DFT results

formula, system, functional, remark, E_ads before reaction (negative = bound) [eV], "reaction energy ΔE, separated reactants → product [eV]"
Si(110) surface with all other surface sites capped by H, "reaction PCl3(g) → PCl2* + Cl* (dissociative adsorption) at two bonded surface atoms (bare Si and bare Si), 1.25 nm² surface cell", HSE06-D3(BJ)//r2SCAN+rVV10 with a CCSD(T) cluster correction, not checked against measurements, -0.63, -3.24